Q: What does r2SCAN+rVV10 give for monoclinic C13H14Cl2N2Zn (P21/m, no. 11)?
A: The calculated E_g^dir is 3.96 eV.

Q: What does r2SCAN+rVV10 give for triclinic C28H32O4S2 (P-1, no. 2)?
A: The per-atom electron population of the occupied C(2p) states is 2.8, the DOS-weighted average of E − E_VBM over occupied C 2p states is -5.53 eV, the per-atom electron population of the occupied H(1s) states is 0.7, the DOS-weighted average of E − E_VBM over occupied H 1s states is -5.79 eV, the per-atom electron population of the occupied O(2p) states is 4.2 and the DOS-weighted average of E − E_VBM over occupied O 2p states is -5.13 eV.

Q: What does r2SCAN give for monoclinic Ni3ZnSi5 (C2/c, no. 15)?
A: The NN Ni–Si separation is 2.28 Å and the NN Ni–Zn separation is 2.38 Å.

Task: estimate the r2SCAN+rVV10 result for monoclinic Na2PaPuSe4 (P2/m, no. 10).
Answer: size of the spin moment per protactinium atom with spin-orbit interaction included 1.12 μB, size of the spin moment per plutonium atom with spin-orbit interaction included 4.84 μB and total spin moment (SOC included) 6.77 μB per formula unit

Q: What does r2SCAN+U give for cubic Cs2TlCrF6 (Fm-3m, no. 225)?
A: The n-type DOS effective mass is 17 m0, the 300 K effective density of conduction-band states N_C is 1.8e+21 per cm³, the spacing of the two lowest conduction bands in the spin channel of the CBM is 0.00 eV, the hole density-of-states effective mass is 49 m0, the effective density of states at the valence band edge at 300 K is 8.5e+21 per cm³ and the spacing between the uppermost valence band and the next one of like spin is 0.00 eV.

Q: What does r2SCAN+rVV10 give for rhombohedral YInSe3 (R3m, no. 160)?
A: The bulk elastic modulus is 37 GPa.

Task: estimate the r2SCAN result for CrMnFeSb (F-43m).
Answer: G 51.5 GPa, Young's modulus (Y) 133 GPa, Poisson's ratio 0.29, crystal density 8.05 g/cm^3, bulk modulus 104 GPa and universal anisotropy factor A_U 2.9

Task: estimate the r2SCAN result for orthorhombic ordered Ta0.2Nb0.8C (Immm, no. 71).
Answer: ε_1 at 633 nm -3.5 and imaginary permittivity ε″ at 633 nm 9.7